compound  symmetry  system  functional  remark  energy relative to the Pnnm structure [meV/atom]
hexagonal indium monosulfide  P6_3mc, no. 186  -  DFT-PBE  doubtful: it includes the strain energy of another functional's geometry  210.9
orthorhombic indium monoselenide  Pnnm, no. 58  started as P21/c  MACE-MPA-0 (machine-learned potential)  -  0.00
orthorhombic Al2SiO5  Cmcm, no. 63  -  PET-OMat-S (machine-learned potential)  -  108.0